Simulation summary

Al1 O1 Ti3 [Cmcm, No. 63], (110) surface plane, 11.6 Å film by r²SCAN+D3(BJ) => E_surf 2.6 J m⁻²
Ca1 Ni2 [P6₃/mmc, No. 194], Cᵢ⁰, 36-atom cell by DFT (PBEsol) => largest displacement of a host atom 0.292 Å